First-principles data

Calculations on the B-Ti pair (B_Mg–Ti_Mg) in MgO (C1 geometry, q = +1) with r2SCAN yield a mean B–O distance (defect B to 3 O neighbours) of 1.404 Å and a net integrated spin magnetization of 2 μ_B. With HSE06 at r2SCAN's lattice, we obtain for the B-vacancy pair (B_Si–V_O) in zircon-type HfSiO₄ (defect charge 0, Cs point symmetry) a mean B–O distance (defect B to 3 O neighbours) of 1.391 Å.